Simulation summary

Q: What does r²SCAN+rVV10 give for a (011) slab of orthorhombic C8H6Br2CdN4 [Cmcm] (top layer 2 H, then 4 H, from the bulk band edges)?
A: The ionization potential is 6.50 eV.